{"compound": "orthorhombic Zn3CaMgTe5", "space_group": "No. 44", "method": "DFT (PBEsol)", "electron effective mass [electron masses]": 0.14}
{"compound": "trigonal Zn2MgP2", "space_group": "No. 164", "method": "HLE17", "electron effective mass [electron masses]": 0.24}
{"compound": "monoclinic ordered Ba1.5Sr0.5HfS4", "space_group": "No. 5", "method": "HSE06 hybrid DFT", "remark": "doubtful", "electron effective mass [electron masses]": 2.59}
{"compound": "rhombohedral AuK2Cs3Sb2", "space_group": "No. 166", "method": "v2-sregTM", "electron effective mass [electron masses]": 0.22}